Calculated properties

| Crystal | Space group | Theory | E_form [eV per atom] |
|---|---|---|---|
| rhombohedral Y₂Ni₂Se | R3̄m, #166 | r²SCAN | -1.1 |
| monoclinic MoCrC | P2₁/c, #14 | r²SCAN | 0.0 |
| orthorhombic Er₅Sb₃ | Pnma, #62 | r2SCAN+rVV10 | -1.1 |
| tetragonal YAuAl₃ | I4mm, #107 | r²SCAN | -0.7 |
| rhombohedral Sc₄Rh₂CuAu | R3̄m, #166 | r²SCAN | -0.8 |
| Y3Ni2Ge2 | Immm | r²SCAN | -0.8 |
| orthorhombic Rb₄OSe | Fddd, #70 | r2SCAN+rVV10 | -1.1 |
| tetragonal Mg₂Ru₂Sn | P4/mbm, #127 | r²SCAN | -0.1 |
| monoclinic BaMg₉Zn₃ | C2/m, #12 | r²SCAN | -0.1 |
| monoclinic La₂Br₅ | P2₁/m, #11 | r2SCAN+rVV10 | -2.2 |
| monoclinic CsRbCu₂Se₂ | P2₁/m, #11 | r2SCAN+rVV10 | -0.8 |
| Mg4Rh3Cu | I4/mmm | r²SCAN | -0.4 |
| triclinic C₂₄H₂₄Cl₂N₈O₄Pt | P1̄, #2 | r2SCAN+rVV10 | -0.2 |
| rhombohedral Fe₂Co₂Al | R3̄m, #166 | r²SCAN | -0.3 |
| Sr3Au2Sb2 | C2/m | r2SCAN+rVV10 | -1.0 |
| Ca2RhO3 | Immm | r²SCAN | -2.3 |
| Cu5Zn4Al | P4/mmm | r²SCAN | -0.1 |
| orthorhombic RbLi₂Sb | Pmmn, #59 | r2SCAN+rVV10 | -0.7 |
| orthorhombic Sr₃Au₄Zn₄ | Immm, #71 | r²SCAN | -0.6 |
| tetragonal MnCoZn₂ | I4/mmm, #139 | r²SCAN | -0.1 |
| monoclinic Ba₅AsI₅ | C2/m, #12 | r2SCAN+rVV10 | -1.8 |
| rhombohedral Ta₃V₃Pt₂ | R32, #155 | r²SCAN | -0.5 |
| orthorhombic Tl₂IF | Pnma, #62 | r2SCAN+rVV10 | -1.3 |
| tetragonal HfTiFe₂Co₂Al₂ | P4̄m2, #115 | r²SCAN | -0.4 |